Simulation summary

I4/mmm In(101) on Ia-3 La2O3(110) | r2SCAN+rVV10 (remark: this method failed a lab check: work of separation) | interfacial work of separation 0.792 J m⁻²
AlInAs2(100) (P-4m2) [zincblende (110)]/TiO2(110) (P42/mnm) | r2SCAN+rVV10 | interfacial work of separation 0.699 J m⁻² | smallest cross-interface atomic separation 1.79 Å | interface dipole -0.331 eV
ThO2(110) (Fm-3m)/ZnSe(110) (F-43m) | r2SCAN+rVV10 | interfacial work of separation 1.20 J m⁻² | smallest cross-interface atomic separation 1.97 Å | interface dipole -2.69 eV
TaS3(10-1) (P21/m)/ZnO(10-10) (P63mc) | r2SCAN+rVV10 (remark: this method failed a lab check: work of separation) | interfacial work of separation 0.574 J m⁻²